Computed values

| Crystal | Case | Theory | Remark | Result |
|---|---|---|---|---|
| diffusion of the B interstitial or interstitialcy along the Σ19 (331)[1-10] symmetric tilt grain boundary in diamond-cubic Si | in the 0 charge state | DD-PBE0 | not checked against measurements; its electronic state is unsure; a filled level lies in the conduction band, so the defect's own charge may not be the cell's | migration barrier in the easiest direction minus the bulk's 0.69 eV; migration barrier in the easiest direction minus the bulk's, plus the segregation energy -0.24 eV |
| clean h-La2O3(0001) surface | O atom (bonded to Ru) of intact adsorbed RuO4, θ = 0.83 nm⁻² | r²SCAN ΔSCF on r²SCAN+rVV10 geometries | not checked against measurements | initial-state part of the O 1s shift (relative to O bonded to Ru in gaseous RuO4) -1.20 eV |